Simulation summary

PET-OMAD-S (machine-learned potential) run on Al3GaP2As2 (Pm, #6) finished: transverse acoustic velocity vT in polycrystalline form = 3.360 km/s, Debye temperature from elastic constants = 400.1 K
DFT (PBEsol) run on HfSnS4 (hafnium tin sulfide) (Imma, #74), aluminum on the tin site, sublattice concentration 1/4 finished: a = 7.134 Å, cell parameter along the b axis = 7.187 Å, cell length c = 10.35 Å, mean dopant–neighbour distance over the 6 closest atoms = 2.447 Å, ΔV_atom/V_atom = -2.996 %
optB88-vdW run on Al2B2N2AsP (P-6m2, #187), tellurium on the phosphorus site, sublattice concentration 1/4 (remark: doubtful: it includes the strain energy of another functional's geometry) finished: energy of substitution = 3.20 eV
SevenNet-0 (machine-learned potential) run on HfZrCN (P3m1, #156), sodium on the hafnium site, sublattice concentration 1/9 finished: energy of substitution = 3.87 eV
r2SCAN meta-GGA run on TaW intermetallic (Cmmm, #65), (100)-oriented surface, film thickness 6.5 Å finished: electronic DOS in a window of about ±0.2 eV centered on the Fermi energy = 1.380 states/eV per atom
PET-OMAD-S (machine-learned potential) run on Ta2NbC3 (tantalum niobium carbide) (I4/mmm, #139), (001)-oriented surface, film thickness 20.2 Å finished: surface energy per unit area = 1.55 J/m²
DFT (PBEsol) run on (11-20) HgZnSSe surface (P3m1, #156), film thickness 6.1 Å finished: surface energy per unit area = 0.25 J/m²
DFT (PBE) run on In2GaSb3 (indium gallium antimonide) (I-4m2, #119) finished: atomic volume = 34.3 Å3/atom
DFT (PBEsol) run on LaPtIn intermetallic (P-62m, #189), (10-10)-oriented surface, film thickness 13.2 Å finished: work function Φ = 2.93 eV
DFT (PBEsol) run on Ag3Cu3Sn2 intermetallic (Pm, #6) finished: ΔEf = 0.01 eV atom⁻¹
r2SCAN meta-GGA run on ordered Hf0.75Zr0.25O2 (Amm2, #38), niobium on the hafnium site (site 1 of 2), sublattice concentration 1/6 finished: a = 3.584 Å, cell parameter along the b axis = 7.166 Å, cell length c = 10.36 Å, mean dopant–neighbour distance over the 4 closest atoms = 2.005 Å, ΔV_atom/V_atom = -0.528 %
GFN1-xTB (tight binding) run on Sn5Si3Ge2 (R3m) finished: enthalpy of mixing ΔH_mix from the R3m end members SnGe and SnSi = -21.51 meV/atom
DFT (PBEsol) run on GeSi2O6 (C2) finished: a = 8.661 Å, cell parameter along the b axis = 4.924 Å, cell length c = 5.506 Å
DFT (PBE) run on (010) GeSi2N4 surface (P21/m, #11), film thickness 4.4 Å finished: calculated E_gap = 0.72 eV
PBE0@PBE run on rutile HfO2 (P42/mnm) finished: calculated Eg^dir = 6.586 eV; vs expt.: HfO2 (phase not stated): smallest direct gap = 5.9 eV
SCAN run on LaIrSi3 (lanthanum iridium silicide) (I4mm, #107) finished: electronic DOS in a window of about ±0.4 eV centered on the Fermi energy = 0.294 states/eV per atom
DFT-LDA run on HfTiSi4 (Amm2), under -2.4% of biaxial strain in the (010) plane (on the ordered crystal's own axes) finished: electronic DOS in a window of about ±0.4 eV centered on the Fermi energy = 0.292 states/eV per atom
optB88-vdW run on (001) ε-Ag3Sn surface (Pmmn, #59), film thickness 15.8 Å finished: electronic DOS in a window of about ±0.2 eV centered on the Fermi energy = 0.300 states/eV per atom
r2SCAN meta-GGA run on Mg2ZnO3 (magnesium zinc oxide) (P21/m, #11), neutral missing zinc atom, 24-atom host supercell finished: net spin magnetisation per cell = 2 Bohr magnetons, maximum site-projected spin moment = 0.219 Bohr magnetons
PBE0@PBE run on hafnium(IV) silicate (Cmmm, #65) finished: calculated largest Eg near the Fermi energy = 4.359 eV, calculated gap between the highest occupied and lowest unoccupied levels = 4.359 eV; vs expt.: HfSiO4 (amorphous): band gap = 6.0 eV
HSE06@PBE run on zinc-blende SiGe (F-43m) finished: calculated E_gap = 1.11 eV; vs expt.: Si0.5Ge0.5 (alloy, amorphous): optical gap = 1.45 eV (film, hydrogenated a-Si,Ge:H, about 50 at.% Ge, glow discharge, Tauc plot)
DFT-LDA run on TiVO4 (titanium vanadium oxide) (Cmmm, #65) finished: electronic DOS in a window of about ±0.4 eV centered on the Fermi energy = 0.439 states/eV per atom, spin polarisation in the vicinity of the Fermi level = 83.27 %, maximum site-projected spin moment = 0.998 Bohr magnetons
DFT-LDA run on NbC (F-43m), (110) surface, 8.5 Å film finished: calculated E_gap = 0.00 eV; vs expt.: bulk NbC (phase not stated): band gap = 0 eV (a metal, no gap)
DFT-LDA run on YBiCl6 (yttrium bismuth chloride) (P4/mmm, #123) (remark: doubtful: it includes the strain energy of another functional's geometry) finished: enthalpy of mixing ΔH_mix from the Pm-3m end members BiCl3 and YCl3 = 14.59 meV/atom
DFT (PBEsol) run on RbTlO (rubidium thallium oxide) (P4/nmm, #129) finished: a = 5.076 Å, cell length c = 7.196 Å
r2SCAN meta-GGA run on MgScGaO4 (R3m), Au substituting for Mg, 1 in 4 finished: energy of substitution = 7.87 eV
DFT (PBEsol) run on W2MoSi6 (tungsten molybdenum silicide) (C2/m, #12) finished: a = 8.455 Å, cell parameter along the b axis = 3.205 Å, cell length c = 9.607 Å, calculated density = 8.714 g/cm^3, average nearest-neighbour interatomic distance = 2.592 Å, conventional unit cell angle β = 112.3 °
r2SCAN meta-GGA run on PbBrCl, sheet finished: IP = 7.48 eV
RPBE run on wurtzite AlP (P63mc) finished: calculated largest Eg near the Fermi energy = 2.049 eV, calculated gap between the highest occupied and lowest unoccupied levels = 2.049 eV; vs expt.: AlP (F-43m): band gap = 2.45 eV (300 K, indirect)
PBE+D3(BJ) run on MoSSe (P3m1, #156), iodine on the selenium site (site 2 of 4), sublattice concentration 1/12 finished: a = 3.215 Å, cell length c = 24.92 Å, mean dopant–neighbour distance over the 3 closest atoms = 2.768 Å, ΔV_atom/V_atom = 0.966 %
DFT (PBEsol) run on NbSi3C4 (P3m1, #156) finished: atomic volume = 11.2 Å3/atom
DFT (PBEsol) run on elemental chromium, (001)-oriented film, approximately 10 Å thick, with Co on the outermost Cr sites finished: electronic DOS in a window of about ±0.2 eV centered on the Fermi energy = 0.983 states/eV per atom, spin polarisation in the vicinity of the Fermi level = 13.46 %, maximum site-projected spin moment = 1.048 Bohr magnetons